DFT results

Ti + Rb system (two neutral atoms in free space), lowest-energy state found, ratio of the interatomic potential to the unscreened nuclear repulsion by scalar-relativistic r2SCAN (remark: not checked against measurements; r2SCAN's free Ti atom has a configuration that isn't the lowest in CCSD(T)) => Coulomb screening factor for atoms 2.8 Å apart -6.65e-05
P + Hf system (two neutral atoms in free space), lowest-energy state found, ratio of the interatomic potential to the unscreened nuclear repulsion by scalar-relativistic r2SCAN (remark: not checked against measurements; lacks spin-orbit coupling, which matters here) => Coulomb screening factor for atoms 0.9 Å apart 0.0110, Coulomb screening factor for atoms 1 Å apart 0.00769, Coulomb screening factor for atoms 1.1 Å apart 0.00533, Coulomb screening factor for atoms 1.2 Å apart 0.00371, Coulomb screening factor for atoms 1.3 Å apart 0.00258, Coulomb screening factor for atoms 1.4 Å apart 0.00172
Xe + Tl system (two neutral atoms in free space), lowest-energy state found, ratio of the interatomic potential to the unscreened nuclear repulsion by scalar-relativistic r2SCAN (remark: not checked against measurements) => Coulomb screening factor for atoms 0.4 Å apart 0.0586, Coulomb screening factor for atoms 0.45 Å apart 0.0463, Coulomb screening factor for atoms 0.5 Å apart 0.0375, Coulomb screening factor for atoms 0.6 Å apart 0.0253, Coulomb screening factor for atoms 0.7 Å apart 0.0172, Coulomb screening factor for atoms 0.8 Å apart 0.0120
an isolated pair of neutral Be and Cs atoms, lowest electronic state found, the interaction energy over the bare nuclei's repulsion by scalar-relativistic r2SCAN (remark: not checked against measurements) => Coulomb screening factor for atoms 1.5 Å apart 0.00492, Coulomb screening factor for atoms 1.6 Å apart 0.00377, Coulomb screening factor for atoms 1.8 Å apart 0.00234, Coulomb screening factor for atoms 2 Å apart 0.00162, Coulomb screening factor for atoms 2.2 Å apart 0.00114, Coulomb screening factor for atoms 2.4 Å apart 0.000654
Ge + Kr system (two neutral atoms in free space), lowest-energy state found, ratio of the interatomic potential to the unscreened nuclear repulsion by scalar-relativistic r2SCAN (remark: not checked against measurements) => Coulomb screening factor for atoms 0.25 Å apart 0.176, Coulomb screening factor for atoms 0.3 Å apart 0.136, Coulomb screening factor for atoms 0.35 Å apart 0.106, Coulomb screening factor for atoms 0.4 Å apart 0.0847, Coulomb screening factor for atoms 0.45 Å apart 0.0680, Coulomb screening factor for atoms 0.5 Å apart 0.0553
Mg + Pt system (two neutral atoms in free space), lowest-energy state found, ratio of the interatomic potential to the unscreened nuclear repulsion by scalar-relativistic r2SCAN (remark: not checked against measurements) => Coulomb screening factor for atoms 0.6 Å apart 0.0339, Coulomb screening factor for atoms 0.7 Å apart 0.0233, Coulomb screening factor for atoms 0.8 Å apart 0.0163
isolated neutral Sr–Sr atom pair, lowest-energy state found, ratio of the interatomic potential to the unscreened nuclear repulsion by scalar-relativistic r2SCAN (remark: not checked against measurements) => Coulomb screening factor for atoms 2.2 Å apart 0.000471, Coulomb screening factor for atoms 2.4 Å apart 0.000319, Coulomb screening factor for atoms 2.6 Å apart 0.000230, Coulomb screening factor for atoms 2.8 Å apart 0.000176, Coulomb screening factor for atoms 3 Å apart 0.000133, Coulomb screening factor for atoms 3.25 Å apart 7.75e-05
Sb + Os system (two neutral atoms in free space), lowest-energy state found, ratio of the interatomic potential to the unscreened nuclear repulsion by scalar-relativistic r2SCAN (remark: not checked against measurements; lacks spin-orbit coupling, which matters here) => Coulomb screening factor for atoms 1.1 Å apart 0.00386, Coulomb screening factor for atoms 1.2 Å apart 0.00272, Coulomb screening factor for atoms 1.3 Å apart 0.00192, Coulomb screening factor for atoms 1.4 Å apart 0.00133, Coulomb screening factor for atoms 1.5 Å apart 0.000906, Coulomb screening factor for atoms 1.6 Å apart 0.000589
Xe + Ir system (two neutral atoms in free space), lowest-energy state found, ratio of the interatomic potential to the unscreened nuclear repulsion by scalar-relativistic r2SCAN (remark: not checked against measurements) => Coulomb screening factor for atoms 0.9 Å apart 0.00794, Coulomb screening factor for atoms 1 Å apart 0.00560, Coulomb screening factor for atoms 1.1 Å apart 0.00394
N + Cs system (two neutral atoms in free space), lowest-energy state found, ratio of the interatomic potential to the unscreened nuclear repulsion by scalar-relativistic r2SCAN (remark: not checked against measurements) => Coulomb screening factor for atoms 0.5 Å apart 0.0710, Coulomb screening factor for atoms 0.6 Å apart 0.0488, Coulomb screening factor for atoms 0.7 Å apart 0.0348, Coulomb screening factor for atoms 0.8 Å apart 0.0252, Coulomb screening factor for atoms 0.9 Å apart 0.0180, Coulomb screening factor for atoms 1 Å apart 0.0124
C + Ir system (two neutral atoms in free space), lowest-energy state found, ratio of the interatomic potential to the unscreened nuclear repulsion by scalar-relativistic r2SCAN (remark: not checked against measurements) => Coulomb screening factor for atoms 0.2 Å apart 0.219, Coulomb screening factor for atoms 0.25 Å apart 0.168, Coulomb screening factor for atoms 0.3 Å apart 0.132, Coulomb screening factor for atoms 0.35 Å apart 0.103, Coulomb screening factor for atoms 0.4 Å apart 0.0818, Coulomb screening factor for atoms 0.45 Å apart 0.0655
Se + Ir system (two neutral atoms in free space), lowest-energy state found, ratio of the interatomic potential to the unscreened nuclear repulsion by scalar-relativistic r2SCAN (remark: not checked against measurements) => Coulomb screening factor for atoms 0.35 Å apart 0.0831, Coulomb screening factor for atoms 0.4 Å apart 0.0651, Coulomb screening factor for atoms 0.45 Å apart 0.0517, Coulomb screening factor for atoms 0.5 Å apart 0.0410, Coulomb screening factor for atoms 0.6 Å apart 0.0257, Coulomb screening factor for atoms 0.7 Å apart 0.0168